Crystal  Symmetry  Case  Functional  Remark  Result
Ca2MgZn4Al3  P-4m2  neutral vacancy on the Zn sublattice (V_Zn) (site 1 of 3), 30-atom supercell  HSE06 hybrid DFT  -  D(E) averaged from about 0.4 eV below to about 0.4 eV above E_F 0.373 states/eV per atom
Zr2Ta3WC6  P-3m1  neutral W antisite on the Zr site (W_Zr), 36-atom cell, chemical potentials of the pure elements  r2SCAN meta-GGA  doubtful  energy of formation 2.62 eV